ωB97M-V//ωB97X-D3(BJ) gives the gas-phase dissociative electron attachment e⁻ + HNMe2 → CH2NHMe + H⁻ (parent molecule: dimethylamine) (remark: not checked against measurements) a thermodynamic threshold (T = 0 K) of 3.10 eV.
PBE0-D3(BJ)//ωB97X-D3(BJ) predicts that the reaction CF3CHFCF3(g) + e⁻ → CF3CHCF3⁺(g, rearranged) + F⁻(g) + e⁻ (parent molecule: 1,1,1,2,3,3,3-heptafluoropropane) (remark: not checked against measurements) has a thermodynamic threshold (T = 0 K) of 10.62 eV.
PBE0-D3(BJ)//ωB97X-D3(BJ) gives the gas-phase dissociative electron attachment e⁻ + SnCl2(NEt2) → SnCl2 + NEt2⁻ (remark: not checked against measurements) a thermodynamic threshold (T = 0 K) of 0.48 eV.
B2GP-PLYP-D3(BJ)//ωB97X-D3(BJ) gives the gas-phase dissociative ionization e⁻ + SiHMe(OEt)2 → SiHMe(OEt)⁺ + OEt + 2 e⁻ (remark: not checked against measurements; a structure keeps a stray imaginary mode) a thermodynamic threshold (T = 0 K) of 11.37 eV.